Sn2TlNaK2O6 [Cm] by r2SCAN → G-modulus 38 GPa, Young's modulus 96 GPa
InGeAsO6 [P312] by r2SCAN+rVV10 → G-modulus 102 GPa, Young's modulus 261 GPa
Cu2SiS3 [Cmc21] by r2SCAN+rVV10 → G-modulus 40 GPa, Young's modulus 104 GPa
Ac3LiGeTe3 [I4132] by r2SCAN+rVV10 → G-modulus 25 GPa, Young's modulus 62 GPa